DFT results

Calculations on PbZnF6 (R-3) with r²SCAN+rVV10 yield a formation energy of -2.32 eV per atom.
With DFT-PBEsol, we obtain for Sm2Tc3Ga (P6_3/mmc, #194) a formation energy of -0.23 eV per atom.
With DFT-r2SCAN, we obtain for BaY4Au4 (Immm, #71) a formation energy of -0.78 eV per atom.
With DFT-r2SCAN, we obtain for Gd2O2(CO3) (Pnma, #62) a formation energy of -3.01 eV per atom.